We ran r2SCAN+rVV10 on Ca₃AlSb₃ [Cmce] and found that its energy above hull (E_hull) is 26 meV per atom, its cohesive energy Ec is 3.68 eV per atom, its volumetric mass density is 4.03 g/cc and its formation energy with SOC is -0.993 eV per atom. Experiment gives Ca3AlSb3 (orthorhombic, Pnma) a density of 4.14 g/cm³ (calculated from X-ray cell).
When FeSn2(CN)6 [P-3] is calculated with r2SCAN+rVV10, the C 2p PDOS per atom integrated over occupied states is 2.4, the occupied C 2p band center relative to the valence band maximum is -4.07 eV, the N 2p PDOS per atom integrated over occupied states is 3.8 and the occupied N 2p band center relative to the valence band maximum is -3.98 eV.